Computed values

crystal & space group & case & method & remark & result \\
\hline
Zr$_2$S$_3$Se & Pmn2$_1$ & atomically thin sheet, 1 layer & HSE06+D3 & - & calculated minimum direct band gap 1.689 eV \\
Al$_2$Ga$_2$InN$_5$ & I4mm & - & DFT-PBEsol & - & minimum optical phonon frequency ω$_{min}$ at the Γ point (imaginary modes negative) 107.9 cm^-1 \\
Cs$_2$SbOF$_5$ & I4mm & - & DFT-PBEsol & - & heat of formation -2.46 eV/atom \\
As$_2$Se$_3$ & C2/m & titanium on the arsenic site (3-fold site), 1 in 12 & DFT (LDA) & doubtful: it includes the strain energy of another functional's geometry & energy of substitution -1.72 eV \\
IrBa$_2$O$_4$ & I4/mmm & - & DFT-r2SCAN & - & heat of formation -2.15 eV/atom \\
Li5AlS4 & P21/m & neutral Al-on-S antisite (site 2 of 3), 40-atom cell, from the pure elements & DFT-r2SCAN & - & formation energy E$_f$ 6.43 eV \\
Ag$_7$Pd$_2$ & P$\bar{6}$2m & - & DFT-r2SCAN & - & density of states within about 0.4 eV of the Fermi energy 0.277 states/eV per atom \\
MgCd3Hg4Te8 & Pmm2 & neutral F interstitial, 32-atom cell, from the pure elements & DFT (LDA) & doubtful: it includes the strain energy of another functional's geometry & formation energy E$_f$ -2.24 eV \\
Al$_2$In$_2$N$_3$Sb & Pm & oxygen on the nitrogen site (site 3 of 6), 1 in 12 & r2SCAN+D3(BJ) & - & density of states within about 0.4 eV of the Fermi energy 0.114 states/eV per atom \\
Zr10In3Bi3 & P-62m & neutral N interstitial, 32-atom cell, from the pure elements & optPBE-vdW & doubtful: it includes the strain energy of another functional's geometry & formation energy E$_f$ -4.03 eV \\
MoWNb & - & (110) slab, about 8 Å thick ({10-10} on the underlying hexagonal axes), with Al for the outermost W & DFT-HSE06 & - & calculated bandgap energy 0.00 eV \\
La$_{10}$Ge$_3$As$_3$ & P31m & - & v2-sregTM & - & density of states within about 0.4 eV of the Fermi energy 0.979 states/eV per atom \\
Sr3Pt4Zn4 & C2/m & Ga substituting for Zn (4-fold site), 1 in 12 & DFT-HSE06 & - & density of states within about 0.4 eV of the Fermi energy 0.301 states/eV per atom \\
(110)-oriented GaPdZr$_2$ surface & P4/mmm & 10.7 Å film & DFT-HSE06 & doubtful: it includes the strain energy of another functional's geometry & surface energy σ 1.55 J/m^2 \\
InZnGeAs$_3$ & Cm & gallium on the zinc site, 1 in 6 & DFT-r2SCAN & - & length of lattice vector a 13.55 angstrom; unit-cell parameter b 4.160 angstrom; c 5.791 angstrom; ⟨d$_{NN}$⟩ (dopant site, 4-fold coordination) 2.478 angstrom; ΔV$_{atom}$/V$_{atom}$ 0.583 % \\
Co$_6$BSn$_2$ & Fm$\bar{3}$m & - & mBEEF & doubtful & volume per atom 12.1 Å3/atom \\
(101)-oriented RuNb$_8$ surface & I4/mmm & 6.1 Å film & PET-OMat-S (machine-learned potential) & - & surface energy σ 2.40 J/m^2 \\
(100)-oriented GaInAs$_2$ surface & P$\bar{4}$m2 & 18.7 Å film & r2SCAN+D3(BJ)-ATM & - & surface energy σ 0.72 J/m^2 \\
(10$\bar{1}$0)-oriented NiPt$_5$ surface & P$\bar{6}$2m & 16.3 Å film & MEAM (force field) & - & surface energy σ 2.22 J/m^2 \\
Ga$_5$AgMg$_4$ & P4/mmm & - & DFT (LDA) & doubtful: it includes the strain energy of another functional's geometry & heat of formation -0.12 eV/atom \\
Zn$_4$Cd$_2$MgTe$_7$ & R3m & neutral interstitial magnesium, 42-atom cell, from the pure elements & DFT-r2SCAN & - & formation energy E$_f$ 1.17 eV \\
Bi$_2$Sb$_2$S$_3$Se$_3$ & - & atomically thin sheet & DFT-PBEsol & - & length of lattice vector a 3.963 angstrom; unit-cell parameter b 9.867 angstrom; out-of-plane distance between the outermost atoms 5.892 angstrom \\
Rb2MgMnF6 & Fm-3m & Ca substituting for Mg, 1 in 4 & DFT-r2SCAN & - & calculated widest DOS gap near the Fermi level E$_F$ 3.680 eV; calculated energy separation between the highest filled and lowest empty states 3.680 eV \\
Al$_3$Ag$_4$ & P1 & neutral silver vacancy defect (site 4 of 4), 28-atom cell & DFT-HSE06 & - & density of states within about 0.4 eV of the Fermi energy 0.268 states/eV per atom \\